DFT results

With r²SCAN+rVV10, we obtain for Ge-doped polar orthorhombic (Pca2_1) ZrO₂ with Ge on 3.12% of the cation sites and uncompensated vacancies on 3.12% of the O sites (fully relaxed, one Zr₃₁GeO₆₂ special quasirandom structure (SQS), single-domain, x_1 along the long axis and x_3 along P, with P referenced to fluorite) (remark: not checked against measurements) a piezoelectric coefficient d33 of -2.8 pm/V, a piezoelectric coefficient d31 of -2.2 pm/V, a piezoelectric coefficient d32 of -4.0 pm/V, a piezoelectric coefficient d15 of -2.8 pm/V, a piezoelectric coefficient d24 of 8.6 pm/V and a d33,f with in-plane substrate clamping, along c of -4.86 pm/V.
Calculations on ZrO₂ (polar orthorhombic, No. 29) doped with Sc and Nb on 12.5% and 12.5% of the cation sites respectively (fully relaxed, one Zr₂₄Sc₄Nb₄O₆₄ special quasirandom structure (SQS), single-domain, x_1 along the long axis and x_3 along P, with P referenced to fluorite) with HSE06 (remark: not checked against measurements) yield a piezoelectric coefficient d33 of -1.8 pm/V, a piezoelectric coefficient d31 of -9.0 pm/V, a piezoelectric coefficient d32 of -2.7 pm/V, a piezoelectric coefficient d15 of -7.0 pm/V, a piezoelectric coefficient d24 of 7.6 pm/V and a d33,f with in-plane substrate clamping, along c of -4.35 pm/V.
With PBEsol, we obtain for polar o-HfO₂ with 6.25% of the cations replaced by Y and 1.56% of the O sites left vacant as compensation (fully relaxed, one Hf₃₀Y₂O₆₃ special quasirandom structure (SQS), single-domain, x_1 along the long axis and x_3 along P, with P referenced to fluorite) (remark: not checked against measurements) a piezoelectric coefficient d33 of -2.0 pm/V, a piezoelectric coefficient d31 of -2.1 pm/V, a piezoelectric coefficient d32 of -2.0 pm/V, a piezoelectric coefficient d15 of -2.3 pm/V, a piezoelectric coefficient d24 of 7.6 pm/V and a d33,f with in-plane substrate clamping, along c of -3.36 pm/V.
Calculations on wurtzite Al₀.₆₇Sc₀.₃₃N with substitutional Zn on 18.8% of cations, charge-compensated by N vacancies on 6.25% of the N sublattice (stress-free, Al₂₃Sc₁₆Zn₉N₄₅ SQS supercell, one configuration, monodomain) with r²SCAN+rVV10 (remark: this method missed its lab check) yield a piezoelectric coefficient d33 of 29.2 pm/V, a piezoelectric coefficient d31 of -10.0 pm/V, a piezoelectric coefficient d15 of -2.0 pm/V and a d33,f with in-plane substrate clamping, along c of 14.98 pm/V.
With PBEsol, we obtain for wurtzite Ga0.75Sc0.25N with Lu on 16.7% of the cation sites (stress-free, one quasi-random Ga28Sc12Lu8N48 cell, single domain) (remark: the same calculation in r2SCAN+rVV10 missed its lab check) a piezoelectric coefficient d33 of 27.0 pm/V, a piezoelectric coefficient d31 of -10.0 pm/V, a piezoelectric coefficient d15 of -3.3 pm/V and a d33,f with in-plane substrate clamping, along c of 13.14 pm/V.
Calculations on anion-substituted WZ ZnO ([Se] = 8.33% of anions) (σ = 0, Zn₄₈O₄₄Se₄ supercell, monodomain) with PBEsol (remark: the same calculation in r2SCAN+rVV10 missed its lab check) yield a piezoelectric coefficient d33 of 11.4 pm/V, a piezoelectric coefficient d31 of -5.8 pm/V, a piezoelectric coefficient d15 of -13.2 pm/V and a d33,f with in-plane substrate clamping, along c of 5.87 pm/V.
With HSE06, we obtain for FE-phase ZrO₂ (Pca21) with [Sr] = 6.25% of cation sites, compensating [V_O] = 3.12% of O sites and the dopants filling consecutive cation c-planes one by one (σ = 0, Zr₃₀Sr₂O₆₂ simulation cell, monodomain, direction 1 = longest axis, direction 3 = +P defined from the fluorite structure) (remark: not checked against measurements; functionals disagree widely) a piezoelectric coefficient d33 of 0.0 pm/V and a d33,f with in-plane substrate clamping, along c of -2.12 pm/V.
With r²SCAN+rVV10, we obtain for HfO₂ (polar orthorhombic, No. 29) doped with Al and Ta on 12.5% and 12.5% of the cation sites respectively (fully relaxed, one Hf₂₄Al₄Ta₄O₆₄ special quasirandom structure (SQS), single-domain, x_1 along the long axis and x_3 along P, with P referenced to fluorite) (remark: not checked against measurements; uncertain, as one strain is very soft) a piezoelectric coefficient d33 of -7.3 pm/V, a piezoelectric coefficient d31 of -22.1 pm/V, a piezoelectric coefficient d32 of 0.1 pm/V, a piezoelectric coefficient d15 of -16.0 pm/V and a piezoelectric coefficient d24 of -1.4 pm/V.
With r²SCAN+rVV10, we obtain for wurtzite-type AlN with magnesium substituted on 25% and germanium on 25% of the cation sites (stress-free, Al₂₄Mg₁₂Ge₁₂N₄₈ SQS supercell, one configuration, monodomain) (remark: this method missed its lab check) a piezoelectric coefficient d33 of 5.3 pm/V, a piezoelectric coefficient d31 of -2.3 pm/V, a piezoelectric coefficient d15 of -3.2 pm/V and a d33,f with in-plane substrate clamping, along c of 3.90 pm/V.
Calculations on polar orthorhombic (Pca21) Hf0.5Zr0.5O2 with Ba on 9.38% of the cation sites and compensating vacancies on 4.69% of the O sites (stress-free, one quasi-random Zr15Hf14Ba3O61 cell, single domain, axis 1 the long one and 3 along the polarization as counted from fluorite) with LDA (remark: not checked against measurements; a more distorted form of the stress-free polar phase is lower) yield a piezoelectric coefficient d33 of -13.1 pm/V, a piezoelectric coefficient d31 of 20.1 pm/V, a piezoelectric coefficient d32 of -21.2 pm/V, a piezoelectric coefficient d15 of 0.0 pm/V, a piezoelectric coefficient d24 of 5.9 pm/V and a d33,f with in-plane substrate clamping, along c of -8.57 pm/V.
With LDA, we obtain for In-substituted wurtzite GaN (8.33% cation-site substitution) (stress-free, Ga₄₄In₄N₄₈ SQS supercell, one configuration, monodomain) (remark: the same calculation in r2SCAN+rVV10 missed its lab check) a piezoelectric coefficient d33 of 3.1 pm/V, a piezoelectric coefficient d31 of -1.6 pm/V, a piezoelectric coefficient d15 of -3.7 pm/V and a d33,f with in-plane substrate clamping, along c of 2.21 pm/V.
Calculations on polar o-HfO₂ with 6.25% of the cations replaced by Mn and 3.12% of the O sites left vacant as compensation (fully relaxed, one Hf₃₀Mn₂O₆₂ special quasirandom structure (SQS), single-domain, x_1 along the long axis and x_3 along P, with P referenced to fluorite) with r²SCAN (remark: not checked against measurements) yield a piezoelectric coefficient d33 of -1.1 pm/V, a piezoelectric coefficient d31 of -3.4 pm/V, a piezoelectric coefficient d32 of -2.1 pm/V, a piezoelectric coefficient d15 of -3.3 pm/V, a piezoelectric coefficient d24 of 6.1 pm/V and a d33,f with in-plane substrate clamping, along c of -2.71 pm/V.
With PBEsol, we obtain for Zn/O co-substituted wurtzite Al₀.₆₇Sc₀.₃₃N (4.17% of cation sites Zn, 4.17% of anion sites O) (stress-free, Al₃₀Sc₁₆Zn₂N₄₆O₂ SQS supercell, one configuration, monodomain) (remark: the same calculation in r2SCAN+rVV10 missed its lab check) a piezoelectric coefficient d33 of 38.5 pm/V, a piezoelectric coefficient d31 of -13.1 pm/V, a piezoelectric coefficient d15 of -2.5 pm/V and a d33,f with in-plane substrate clamping, along c of 18.33 pm/V.
With r²SCAN, we obtain for wurtzite AlN with Sr on 12.5% of the cation sites and Sn on 12.5% of the cation sites (stress-free, one quasi-random Al36Sr6Sn6N48 cell, single domain) (remark: the same calculation in r2SCAN+rVV10 missed its lab check) a piezoelectric coefficient d33 of 5.3 pm/V, a piezoelectric coefficient d31 of -2.5 pm/V, a piezoelectric coefficient d15 of -4.3 pm/V and a d33,f with in-plane substrate clamping, along c of 3.66 pm/V.
Calculations on wurtzite AlN with Be on 4.17% of the cation sites and Zr on 4.17% of the cation sites (stress-free, one quasi-random Al44Be2Zr2N48 cell, single domain) with PBEsol (remark: the same calculation in r2SCAN+rVV10 missed its lab check) yield a piezoelectric coefficient d33 of 7.5 pm/V, a piezoelectric coefficient d31 of -3.0 pm/V, a piezoelectric coefficient d15 of -3.1 pm/V and a d33,f with in-plane substrate clamping, along c of 5.40 pm/V.
Calculations on Al,Sc-codoped polar orthorhombic (Pca2_1) Hf₀.₅Zr₀.₅O₂ with Al on 3.12% and Sc on 3.12% of the cation sites and compensating vacancies on 1.56% of the O sites (fully relaxed, one Hf₁₅Zr₁₅AlScO₆₃ special quasirandom structure (SQS), single-domain, x_1 along the long axis and x_3 along P, with P referenced to fluorite) with r²SCAN (remark: not checked against measurements) yield a piezoelectric coefficient d33 of -1.7 pm/V, a piezoelectric coefficient d31 of -4.9 pm/V, a piezoelectric coefficient d32 of -2.0 pm/V, a piezoelectric coefficient d15 of -3.9 pm/V, a piezoelectric coefficient d24 of 8.5 pm/V and a d33,f with in-plane substrate clamping, along c of -3.51 pm/V.
With HSE06, we obtain for polar orthorhombic (Pca21) ZrO2 with Se on 6.25% of the anion sites (stress-free, Zr32O60Se4 cell, single domain, axis 1 the long one and 3 along the polarization as counted from fluorite) (remark: not checked against measurements) a piezoelectric coefficient d33 of -6.1 pm/V, a piezoelectric coefficient d31 of -4.8 pm/V, a piezoelectric coefficient d32 of -1.2 pm/V, a piezoelectric coefficient d15 of -3.7 pm/V, a piezoelectric coefficient d24 of 5.1 pm/V and a d33,f with in-plane substrate clamping, along c of -7.93 pm/V.
Calculations on wurtzite-type AlN with calcium substituted on 8.33% and silicon on 8.33% of the cation sites (stress-free, Al₄₀Ca₄Si₄N₄₈ SQS supercell, one configuration, monodomain) with r²SCAN+rVV10 (remark: this method missed its lab check) yield a piezoelectric coefficient d33 of 6.2 pm/V, a piezoelectric coefficient d31 of -2.5 pm/V, a piezoelectric coefficient d15 of -3.6 pm/V and a d33,f with in-plane substrate clamping, along c of 4.56 pm/V.
With LDA, we obtain for polar o-HfO₂ with 18.8% of the cations replaced by In and 4.69% of the O sites left vacant as compensation (fully relaxed, one Hf₂₆In₆O₆₁ special quasirandom structure (SQS), single-domain, x_1 along the long axis and x_3 along P, with P referenced to fluorite) (remark: not checked against measurements; the polar phase is strongly distorted; functionals disagree widely) a piezoelectric coefficient d33 of 1.5 pm/V and a d33,f with in-plane substrate clamping, along c of 2.24 pm/V.
With r²SCAN+rVV10, we obtain for Mg-substituted wurtzite BeO (41.7% cation-site substitution) (stress-free, Be₂₈Mg₂₀O₄₈ SQS supercell, one configuration, monodomain) (remark: not checked against measurements; uncertain, as one strain is very soft) a piezoelectric coefficient d33 of 16.7 pm/V, a piezoelectric coefficient d31 of -7.0 pm/V and a piezoelectric coefficient d15 of -2.1 pm/V.
With LDA, we obtain for Lu-substituted wurtzite Al₀.₈₃Sc₀.₁₇N (8.33% cation-site substitution) (stress-free, Al₃₆Sc₈Lu₄N₄₈ SQS supercell, one configuration, monodomain) (remark: the same calculation in r2SCAN+rVV10 missed its lab check) a piezoelectric coefficient d33 of 18.1 pm/V, a piezoelectric coefficient d31 of -6.8 pm/V, a piezoelectric coefficient d15 of -3.0 pm/V and a d33,f with in-plane substrate clamping, along c of 10.25 pm/V.
Calculations on polar o-phase HfO₂ with Zr on 25% of cation sites, the dopants occupying neighbouring cation planes one after another, perpendicular to the Pca2_1 c axis (σ = 0, Hf₂₄Zr₈O₆₄ simulation cell, monodomain, direction 1 = longest axis, direction 3 = +P defined from the fluorite structure) with r²SCAN+rVV10 (remark: not checked against measurements) yield a piezoelectric coefficient d33 of -2.2 pm/V, a piezoelectric coefficient d31 of -2.4 pm/V, a piezoelectric coefficient d32 of -2.1 pm/V, a piezoelectric coefficient d15 of -2.4 pm/V, a piezoelectric coefficient d24 of 6.9 pm/V and a d33,f with in-plane substrate clamping, along c of -3.63 pm/V.
With r²SCAN, we obtain for In-substituted wurtzite Al₀.₈₃Sc₀.₁₇N (2.08% cation-site substitution) (stress-free, Al₃₉Sc₈InN₄₈ SQS supercell, one configuration, monodomain) (remark: the same calculation in r2SCAN+rVV10 missed its lab check) a piezoelectric coefficient d33 of 9.4 pm/V, a piezoelectric coefficient d31 of -3.7 pm/V, a piezoelectric coefficient d15 of -2.7 pm/V and a d33,f with in-plane substrate clamping, along c of 6.30 pm/V.
With PBEsol, we obtain for polar orthorhombic (Pca21) ZrO2 with Ga on 6.25% of the cation sites, Sc on 6.25% of the cation sites and compensating vacancies on 3.12% of the O sites (stress-free, one quasi-random Zr28Ga2Sc2O62 cell, single domain, axis 1 the long one and 3 along the polarization as counted from fluorite) (remark: not checked against measurements; the polar phase is strongly distorted; uncertain, as one strain is very soft; functionals disagree widely) a piezoelectric coefficient d33 of -4.5 pm/V.